Computed values

Sc2Ca3S5 (R-3m, #166)
functional: r²SCAN
cell volume per atom: 20.5 A^3/atom